DFT results

- P2S3 [#5]: r2SCAN, of the electrons alone linear birefringence 0.660, refractive index 2.392
- CdIn2Se4 [#121]: r2SCAN+rVV10, with polar phonons by Feynman's polaron electron large-polaron effective mass 0.142 m_0, hole large-polaron effective mass 0.680 m_0
- LiPdH2 [#166]: r²SCAN ω_max(Γ) without LO-TO splitting 1050 1/cm, lowest optic-mode frequency ω_opt,min 221 1/cm, vibrational frequency of hydrogen moving in phase with its own copies 655 1/cm
- CaPdSb [Pnma], wavelength: 633, thickness: 10: PBE CIELAB chroma 4, α_sol (flat surface) 54 %, T_vis (daylight, 10 nm thick film) 35 %, width of the photon-energy interval showing hyperbolic behaviour 0.00 eV, ΔR between polarizations at 633 nm 18 points
- Li4Sr3CaAs4 [#186]: r2SCAN, of the electrons alone, at long wavelengths linear birefringence 0.258, refractive index 2.772
- UMoCo2 [P2221]: r²SCAN (remark: the magnetic order is undecided) max. atomic moment 0.40 μ_B, saturation magnetic polarisation Js 0.00 T, spin polarization ratio at the Fermi energy (absolute value) 0.0 %, energy of the lowest non-ferromagnetic order relative to the ferromagnetic state -1 meV per magnetic atom
- cubic double perovskite Ba2ZnUO6: r²SCAN optical permittivity ε_opt 4.51, min ω_opt(Γ) -23 1/cm, highest Γ-point phonon frequency including LO–TO splitting 743 1/cm
- Al2S3 [#9]: HSE06+D3 calculated Eg (direct) 4.02 eV, mass density 2.42 g/cm³ [lab value: Al2S3 (P61): band gap = 4.1 eV; Al2S3 (hexagonal, P63mc): density = 2.37 g/cm³]
- BaSrTa2O7 [Immm]: r2SCAN+rVV10 mass density 7.39 g/cm³, decomposition energy ΔEd (compound minus competing phases) -8 meV/atom, atomisation energy per atom 7.09 eV/atom
- K4MgZnO4 [#50], temperature: 300: Boltzmann equation in r2SCAN Tr(κL)/3 (r2SCAN, T = 300 K) 1.64 W/m-K, smallest principal value of the lattice thermal conductivity tensor at 300 K from the Boltzmann transport equation with r²SCAN 1.06 W/m-K, highest-to-lowest directional ratio of lattice thermal conductivity κl at 300 K obtained by solving the BTE with r2SCAN force constants 2.25, mean relative spectral width of the phonon modes at 300 K from Boltzmann transport theory at the r²SCAN level 5.1 %, wave-like tunneling fraction of the lattice thermal conductivity at 300 K from the Boltzmann transport equation with r2SCAN 27 %
- K2TeF6 [#147]: r²SCAN mass density 3.63 g/cm³, decomposition energy ΔEd (compound minus competing phases) 65 meV/atom, atomisation energy per atom 3.62 eV/atom
- LiBF4 [#141]: HSE06 calculated Eg (direct) 11.57 eV
- CsSbAsF7 [#1]: r²SCAN mass density 3.92 g/cm³, atomisation energy per atom 3.77 eV/atom
- LiC [#166]: r²SCAN magnetization M 0.00 μB per atom
- delafossite YCuO2 [#166]: r²SCAN wave-like tunneling fraction of the lattice thermal conductivity at 300 K from the Boltzmann transport equation with r2SCAN 0.0 %, highest-to-lowest directional ratio of lattice thermal conductivity κl at 300 K obtained by solving the BTE with r2SCAN force constants 1.39, smallest principal value of the lattice thermal conductivity tensor at 300 K from the Boltzmann transport equation with r²SCAN 17.91 W/m-K, mean relative spectral width of the phonon modes at 300 K from Boltzmann transport theory at the r²SCAN level 1.8 %, largest principal value of the r2SCAN BTE lattice thermal conductivity tensor at 300 K 24.94 W/m-K, mean free path above which phonons carry half of the heat at 300 K (Boltzmann transport, r²SCAN) 133.8 nm
- PbBi2Te4 [#166], temperature: 300: Boltzmann equation in PET-MAD (on a structure that the potential relaxed and DFT didn't) cutoff MFP giving half of the total lattice thermal conductivity at 300 K by the BTE with a machine-learned force field 19.8 nm
- ZnInGaTe4 [#82], start: r²SCAN: derived from G0W0@r2SCAN distance of the one-shot GW band gap from 1.7 eV 0.03 eV
- LiLuNiSn [#216]: r2SCAN+rVV10 electron effective mass 0.73 m_0
- K2CuAs [#63]: HSE06 calculated bandgap 1.88 eV
- Li2MgPb3 [#65]: r²SCAN lowest plasma energy ħω_p over all polarisations 8.18 eV, α_sol (flat surface) 10 %, LSPR quality factor −ε′/ε″ (λ = 633 nm) 6.65, 633 nm reflectivity 94 %, T_vis (daylight, 10 nm thick film) 46 %, ΔR between polarizations at 633 nm 2 points
- Si3AsP2Cl3 [#157]: r²SCAN smallest principal value of the conduction-band effective mass tensor 0.23 m_0, maximum directional electron effective mass 4.92 m_0, electron density-of-states effective mass 2.69 m_0, interband spacing to the next-higher band at the electron band edge 0.99 eV, minimum energy separation to the next conduction band for states near the CBM 0.53 eV, hole effective mass in the lightest direction 0.59 m_0
- KYI3 [#176]: r2SCAN+rVV10 volume 40.1 A^3/atom
- Ga4SbAs2P [#121]: DD-RSH-CAM with spin-orbit coupling calculated minimum direct energy gap less the fundamental gap with the dielectric-dependent range-separated hybrid DD-RSH-CAM 0.00 eV
- ZnW2O5Cl4 [#119]: r2SCAN+D4 volume 19.3 A^3/atom